| Crystal | Symmetry | Case | Functional | Remark | Result |
|---|---|---|---|---|---|
| TaW3Mo2 | P4/mmm | - | optB88-vdW | - | density of states within about 0.4 eV of the Fermi level 0.475 states/eV per atom |
| Ba4Sb3 | I-43d, cubic | Cs_Ba, 1 in every 16 substituted | PBEsol | - | density of states within about 0.4 eV of the Fermi level 0.937 states/eV per atom |
| Be6NiZn | R-3m, rhombohedral | Ga_Be (next to 10 Be, 1 Ni and 3 Zn), 1 in every 24 substituted | r²SCAN | - | density of states within about 0.4 eV of the Fermi level 0.176 states/eV per atom |
| MgRh2Si | Fm-3m, cubic | neutral V_Mg, 32-atom supercell, referenced to the pure elements | LDA | doubtful: it includes the strain energy of another functional's geometry | defect formation energy 1.21 eV |
| yttrium monosulfide | - | thin film exposing the (001) face, ~11 Å thick, outermost Y replaced by Lu | HSE06 | - | calculated band gap 0.00 eV |
| CuBSSe | I212121 | - | HSE03+SOC | - | elastic Debye temperature 448.3 K |
| MgZr3N4 | I4/mmm, tetragonal | (100)-oriented surface, d_slab = 11.3 Å | PBEsol | - | density of states within about 0.2 eV of the Fermi level 0.264 states/eV per atom |
| Zr2Sc16As6P9S3 | P1 | close pair | vdW-DF-cx | doubtful: it includes the strain energy of another functional's geometry | interaction energy of the pair (negative for attraction) -0.196 eV |